Calculated properties

rearranged form of amorphous SiO2 with free OH, after adsorbing 4.1 HF per nm², removal of one surface atom as H2O(g), 1.45 nm² cell by HSE06//r2SCAN+rVV10 (remark: not checked against measurements; a rebuilt layer, which a real surface needn't reach; an upper bound; one patch of a glass that a learned potential made) -> ΔE_removal at the most favorable site found, with any ligands drawn from the surface 0.64 eV
an isolated pair of neutral B and Mg atoms, lowest electronic state found, spin-unrestricted by scalar-relativistic MP2 (remark: unlike r2SCAN's) -> twice the total spin projection (2S_z) at 0.25 Å 1
gas-phase dissociative ionization e⁻ + AlMe(NCO) → Al(NCO) + CH3⁺ + 2 e⁻ by B2GP-PLYP-D3(BJ)//ωB97X-D3(BJ) (remark: not checked against measurements) -> reaction threshold energy from thermochemistry at 0 K 11.28 eV
dissociative electron capture by gaseous SiH3Cl to give SiH3 + Cl⁻ by ωB97M-V//ωB97X-D3(BJ) (remark: not checked against measurements) -> reaction threshold energy from thermochemistry at 0 K 1.11 eV
disordered RuO2 layer on Ru(0001), with 3.8 OH per nm² (a model of ruthenium's native oxide), reaction O-H* + Ru(tmm)(CO)3 → O-Ru(CO)3(tmm·H)* (Ru(tmm)(CO)3 = tricarbonyl(trimethylenemethane)ruthenium) at a full inhibitor layer of bis(dimethylamino)dimethylsilane (bound by SiMe2(NMe2)2 + H* → SiC4H12N* + C2H7N; 1.9 per nm²), less one molecule per cell,, supercell area 1.57 nm², p_gas = 10 Pa by transition-state theory on optB88-vdW//r2SCAN+rVV10 (remark: not checked against measurements; from a constrained structure, not a true saddle; its electronic state is in doubt; one patch of a glass that a learned potential made; other bonds change too; the product can fall back, so it assumes a further step that takes 1 s; the true top may be higher; with estimated vibrations) -> log10 of net reaction events per site per second at 150 °C, disregarding competing reactions -1.9, log10 of net reaction events per site per second at 250 °C, disregarding competing reactions -4.3, log10 of net reaction events per site per second at 350 °C, disregarding competing reactions -5.8
t-phase (P42/nmc) ZrO2 with Sn dopants on 3.12% of cation sites and non-charge-compensating vacancies on 1.56% of O sites, relaxed lattice parameters and positions (zero stress), one Zr31SnO63 SQS, no configurational averaging by LDA (remark: the same calculation in r2SCAN+rVV10 missed its lab check) -> mean static k value at fixed strain 39.6, smallest eigenvalue of the static εr tensor at zero strain change 21.5, intermediate principal component of the static permittivity tensor (clamped) 47.9, largest eigenvalue of the static dielectric tensor at fixed strain 49.4
W(CO)6/a-Al2O3 with 7.2 surface OH groups per nm², coverage 0.90 × 10¹⁴ cm⁻², molecular state by r2SCAN+rVV10 (remark: one small patch, and a learned potential made the glass; the surface is metastable, as it has a lower form; a bond of the surface opens) -> Bader net charge on the adsorbed molecule or its fragments -0.04 e, vacuum level shift ΔE_vac due to adsorption 0.10 eV
N-vacancy defect near the interface between Al2O3 and GaN(0001), 1.5 Å into GaN from interface 1, Ga-polarity (0001) face of GaN touching Al2O3, 4 bonds to Ga by HSE06 (remark: one site in one model; not converged with the cell's size; this method missed its lab check) -> disproportionation energy U_eff for 2 D^q → D^(q+1) + D^(q−1), q = -1 1.38 eV, disproportionation energy U_eff for 2 D^q → D^(q+1) + D^(q−1), q = -2 -0.07 eV